Computed values

Compound; System; Method; Remark; Ionization energy [eV]
Sc4Te3Se3; free-standing 2D crystal; GGA-PBE; -; 5.5
MoSSe; free-standing 2D crystal, strained +1% along both in-plane axes; GGA-PBE; doubtful; 5.4
SbVC2; free-standing 2D crystal, strained +1.2% along both in-plane axes; GGA-PBE; doubtful; 5.8
BiSbTe3; sheet; TPSS; doubtful; 5.2
ZrNBr; sheet, -2% biaxial strain in its plane; DFT-LDA; -; 6.4
MoSeTe; free-standing 2D crystal; HSE06@PBE; doubtful; 5.6
BiSbSTe2; free-standing 2D crystal; PBE+SOC; doubtful; 5.8
molybdenum(IV) selenide; free-standing 2D crystal, uniaxially strained by +1% along a shortest lattice vector; HSE03; -; 5.6
ZrPtS2Se2; free-standing 2D crystal, constrained to the ZrSnS2Se2 lattice; GGA-PBEsol; doubtful; 5.8
ZrMo2O8; sheet, +1% biaxial strain in its plane; DFT-LDA; -; 8.9
HfZrN2Br2; free-standing 2D crystal; r2SCAN meta-GGA; -; 6.5
MgP2SnS6; free-standing 2D crystal; GGA-PBEsol; -; 5.8
W2S3Se; free-standing 2D crystal, uniaxially strained by -1.5% along a shortest lattice vector; DFT-LDA; doubtful; 5.6
Ga2SeS; free-standing 2D crystal; PBE0@PBE; doubtful; 7.0
BiGe2SbS5; free-standing 2D crystal, strained +2.25% along both in-plane axes; GGA-PBE; doubtful; 5.8
SnP2S6; free-standing 2D crystal; HSE06 hybrid DFT; -; 7.0
WSSe; free-standing 2D crystal, strained +2% along both in-plane axes; GGA-PBE; doubtful; 5.0
MgAl2Se4; free-standing 2D crystal; r2SCAN meta-GGA; -; 5.2
Mo2SSe3; free-standing 2D crystal; GGA-PBE; doubtful; 5.3
MoSTe; free-standing 2D crystal, uniaxially strained by +1% along a shortest lattice vector; GGA-PBEsol; doubtful; 5.8
In8Te2Se5S; sheet; GGA-PBEsol; -; 5.8
zirconium(IV) selenide; free-standing 2D crystal; DFT-LDA; -; 5.7
molybdenum(IV) telluride; free-standing 2D crystal; GGA-PBEsol; -; 4.9
GeCrTe3; sheet; DFT-LDA; -; 5.2